1. L12 CoPd3: PBE spin polarization near EF -68.79 %, G_Hill 65.27 GPa, Hill-averaged Young's modulus 173.7 GPa, C11 222.0 GPa, C12 145.6 GPa, C44 93.45 GPa
2. Y2Mn2N3Cl3 in #187: r2SCAN (remark: doubtful) spin polarization near EF 1.46 %
3. Mn6FePd in #200: PBEsol (remark: not the ground state) spin polarization near EF 14.30 %, maximum atom-resolved spin moment 1.332 μB
4. Mg2LaNi9 in #166, -1% biaxial strain in the (0001) plane: optB88-vdW (remark: doubtful) spin polarization near EF -13.66 %